First-principles data

crystal, space group, case, method, remark, surface energy γ [J m-2]
BaCuGa, I41md, (110) surface, DFT-r2SCAN, -, 0.6
Y4Mg3Si2(001) surface, "P2/m, monoclinic", -, DFT-r2SCAN, -, 0.9
NiAl4GeO9(1-21) surface, "P-1, triclinic", -, r2SCAN+U, -, 1.7
Ho2Ni2Pb(111) surface, "Cmmm, orthorhombic", treated as non-magnetic, DFT-r2SCAN, -, 1.2
ThHf2ZrN4, R-3m, (0001) surface, DFT-r2SCAN, -, 2.2
Tl8TiO6(21-31) surface, "R-3, rhombohedral", -, r2SCAN+rVV10, -, 0.4
PbSb2O6-type calcium metaantimonate(11-22) surface, -, -, DFT-r2SCAN, -, 1.2
Sc2Nb2N5H(001) surface, "C2, monoclinic", -, DFT-r2SCAN, -, 1.4
TiSeS(001) surface, "Imma, orthorhombic", -, DFT-r2SCAN, -, 0.4
LaScO3 (lanthanum scandium oxide), "R3c, rhombohedral", (02-21) face, DFT-r2SCAN, -, 1.4
Ta5CN4(21-30) surface, "P-6m2, hexagonal", -, DFT-r2SCAN, -, 3.2
Mn2Ru3Si, Immm, (110) surface, DFT-r2SCAN, -, 2.7
HoScB4(11-23) surface, "P6/mmm, hexagonal", -, DFT-r2SCAN, -, 2.4
Cu3(BO3)2, P-1, (100) surface, r2SCAN+U+rVV10, -, 0.6
Sc2Ga4O9, C2/m, (100) surface, DFT-r2SCAN, -, 0.7
Ga2SiO4(011) surface, "Pna21, orthorhombic", -, DFT-r2SCAN, -, 0.7
HfTaC2, Fd-3m, (100) surface, DFT-r2SCAN, -, 1.8
BeZn2Si3As6(101) surface, "Fdd2, orthorhombic", -, DFT-r2SCAN, may be polar, 0.9
Ni6V2O9(2-1-13) surface, "P-31c, trigonal", -, DFT-r2SCAN, -, 1.2
Ba2RuGe3(33-61) surface, "P-62m, hexagonal", -, DFT-r2SCAN, perhaps lowered by a distortion, 0.5
BSe (boron monoselenide), "Cmc21, orthorhombic", (001) face, r2SCAN+D4, -, 0.1
YRh3, P63/mmc, (10-12) surface, DFT-r2SCAN, -, 2.0
Y2I2Cl(100) surface, "C2/m, monoclinic", -, r2SCAN+rVV10, -, 0.2
Ag7NiAl8Te15I(11-1) surface, "P1, triclinic", treated as non-magnetic, DFT-r2SCAN, -, 0.3